{"formula": "(110) ZnF2", "case": "reaction Zn* + F* + HI(g) → ZnI* + HF(g) at a top Zn atom (originally bonded to 5 F), 1.65 nm² surface cell", "xc": "r2SCAN+rVV10", "remark": "not checked against measurements", "reaction energy of the ligand's uptake [eV]": -0.47}
{"formula": "AlMe3 adsorbed on amorphous Al2O3 with 7.2 F per nm²", "case": "associative (non-dissociative) adsorption at 0.90 nm⁻²", "xc": "RPA+rSE@PBEsol//r2SCAN+rVV10", "remark": "not checked against measurements; partly dissociated, with a bond stretched by over 18%; one small patch, and a learned potential made the glass; counts from the monomer, though the vapour can be largely dimers; the surface is metastable, as it has a lower form; at best metastable, as a reacted form is lower in r2SCAN+rVV10; a bond of the surface opens", "adsorption energy (negative if bound) [eV]": -1.33}
{"formula": "IGZO", "sg": "P2/m", "case": "interstitial O neighboring Al incorporated on the Ga sublattice (O_i–Al_Ga), Ga and Zn ordered in rows, charge +2, C1 symmetry, local vibrational mode: the highest of 5", "xc": "r²SCAN", "remark": "its lab check passed, but had no case like this", "isotope shift of the harmonic wavenumber (¹⁸O in place of ¹⁶O at the defect's O) [cm-1]": -29.6, "isotope shift of the harmonic wavenumber (¹⁸O in place of ¹⁶O at an O 1.44 Å from the defect's O) [cm-1]": -13.4}
{"formula": "the reaction Al(acac)(CH3)2* → Al(CH3)2* + acac* on Mo(110)", "case": "acac: acetylacetonate", "xc": "r2SCAN+rVV10//rev-vdW-DF2", "remark": "the same calculation in rev-vdW-DF2 missed its lab check", "activation barrier from the adsorbed reactant [eV]": 0.52, "energy of the transition state relative to the gas-phase reactant [eV]": -2.88}
{"formula": "first transition state in the aqueous cleavage of the Si-Si bond of Si(SiH3)(OH)F-SiH3 (a cluster model of silicon) by OH⁻", "case": "3 further explicit waters, etchant at 1 mol/L, associative path; at this point: Si-O forms and 2 H transfers", "xc": "ωB97M-V/SMD//B3LYP-D4", "Si-Si Wiberg bond order (bond to the leaving group)": 0.92, "intrinsic atomic orbital charge on the central Si [e]": 1.14, "intrinsic atomic orbital charge on the leaving Si [e]": 0.31, "Si-O Wiberg bond order (forming bond)": 0.11}
{"formula": "the reaction cyclo[CCCHCHCH]* → CCHCHCHC* on Si-terminated Mo3Si(110)", "xc": "harmonic transition-state theory on rev-vdW-DF2", "remark": "this method missed its lab check on barriers", "log10 of the forward rate constant in s⁻¹ (200 °C)": 2.3, "log10 of the forward rate constant in s⁻¹ (300 °C)": 4.2, "log10 of the forward rate constant in s⁻¹ (400 °C)": 5.6, "log10 of the backward rate constant in s⁻¹ (300 °C)": 5.9}
{"formula": "dissociative electron capture by gaseous AsH2(CF3) to give AsH(CF3) + H⁻", "xc": "CCSD(T)//ωB97X-D3(BJ)", "remark": "not checked against measurements", "thermochemical threshold energy at 0 K [eV]": 2.41}
{"formula": "free-standing (100) slab of antipolar orthorhombic (Pbca) ZrO2 with 4 cation layers", "case": "indices based on a 10.1 × 5.3 × 5.1 Å unit cell, bare surfaces", "xc": "r2SCAN+rVV10", "remark": "not checked against measurements", "effective coordination number in cation layer 1 (counted from the surface, mean of both faces)": 5.4, "effective coordination number in cation layer 2 (counted from the surface, mean of both faces)": 6.8}
{"formula": "reaction Rh(CH2CHCHCH2)(Cp)* → Rh(CH2CHCCH2)(Cp)* + H* on Rh(211) precovered with 11.2 H per nm²", "case": "surface cell area 1.78 nm²", "xc": "RPBE//rev-vdW-DF2", "remark": "it binds differently on the clean surface", "energy of the transition state less that on the clean surface, both relative to the gas [eV]": 0.68}
{"formula": "CH4 adsorbed on hydroxylated α-cristobalite SiO2(101) with 4.9 single Si–OH groups per nm²", "case": "associative (non-dissociative) adsorption at 0.61 nm⁻²", "xc": "rev-vdW-DF2//r2SCAN+rVV10", "remark": "the same calculation in r2SCAN+rVV10 missed its lab check", "adsorption energy (negative if bound) [eV]": -0.13}
{"formula": "Si(100)-(2×1):H, one H per surface dimer atom", "case": "reaction Si-H* + SiMe3(NEt2) → Si-SiMe3* + HNEt2 (ligand exchange on a hydrogen-ended surface), 1.18 nm² surface cell", "xc": "r2SCAN+rVV10", "remark": "not checked against measurements", "adsorption energy before reaction (negative if bound) [eV]": -0.55, "reaction energy (from the separated reactants to the separated products) [eV]": 0.05, "reaction energy (from the separated reactants to the adsorbed products, before desorption) [eV]": -0.27, "desorption energy of the gaseous product [eV]": 0.32}
{"formula": "Ge(100)-p(2×2) (clean, buckled dimers)", "case": "reacted SiHCl3 (split into Cl2HSi (on Ge) and Cl (on Ge)), adsorbed at a surface density of 0.78 × 10¹⁴ per cm²", "xc": "r2SCAN on r2SCAN+rVV10 geometries", "remark": "other products may be lower", "shift of the vacuum level by the adsorbate (relative to the adsorbate-free surface) [eV]": 0.29}